Calculated properties

NH2NH on Ni(111); rev-vdW-DF2; shortest bond from adsorbate N to surface Ni 1.93 Å; N-H bond length within the adsorbate 1.03 Å; N-N bond length within the adsorbate 1.46 Å
SiCl2N(C(CH3)(NCH3))(CH3)/δ-Ni2Si(100) (Ni-terminated, cell axes b < a < c); rev-vdW-DF2; shortest bond from adsorbate N to surface Ni 1.94 Å; shortest bond from adsorbate Si to surface Ni 2.23 Å; shortest bond from adsorbate Si to surface Si 2.91 Å; shortest bond from adsorbate Cl to surface Ni 2.30 Å; longest C-N bond length within the adsorbate 1.48 Å; C-C bond length within the adsorbate 1.51 Å